{"formula": "Hf3TiCN3", "sg": "No. 38", "xc": "GGA-PBEsol", "energy of formation [eV/atom]": -1.67}